Simulation summary

V5WFe4 in P4/mmm; PBEsol; mass density 9.133 g/cm3; avg. NN distance rNN 2.491 Å; a 2.914 Å; mean bond length between the W site and its 8 nearest neighbours 2.580 Å
Ag2Ga3Sn in C2/m; r²SCAN; mass density 7.876 g/cm3; avg. NN distance rNN 2.866 Å; a 9.812 Å; cell length b 4.228 Å; unit-cell parameter c 5.778 Å; β (conventional cell) 107.0 deg
Sn3S3Se2Te in P3m1; r2SCAN+D3(BJ); mass density 5.332 g/cm3; avg. NN distance rNN 2.669 Å; a 3.782 Å; unit-cell parameter c 18.55 Å; mean bond length between the Sn site and its 6 nearest neighbours 2.685 Å
Cu2Cr3SbS8 in R-3m; r²SCAN; mass density 4.358 g/cm3; avg. NN distance rNN 2.330 Å; a 7.042 Å; unit-cell parameter c 17.60 Å; mean bond length between the Sb site and its 6 nearest neighbours 2.533 Å
Ba5N2SeS in Cm; HSE06; mass density 4.999 g/cm3; avg. NN distance rNN 2.718 Å; a 14.38 Å; cell length b 5.506 Å; unit-cell parameter c 7.940 Å; β (conventional cell) 119.2 deg
CdBiO2F in P21/m; HSE06+D3; mass density 7.496 g/cm3; avg. NN distance rNN 2.126 Å; a 5.339 Å; cell length b 4.099 Å; unit-cell parameter c 7.553 Å; β (conventional cell) 93.52 deg
Tl6WO12 in R-3; HSE06; mass density 10.37 g/cm3; avg. NN distance rNN 2.042 Å; a 9.734 Å; unit-cell parameter c 9.378 Å; mean bond length between the Tl site and its 7 nearest neighbours 2.359 Å
VWS3Se in P3m1; r2SCAN+D3(BJ); mass density 6.199 g/cm3; avg. NN distance rNN 2.402 Å; a 3.204 Å; unit-cell parameter c 24.70 Å; mean bond length between the V site and its 6 nearest neighbours 2.362 Å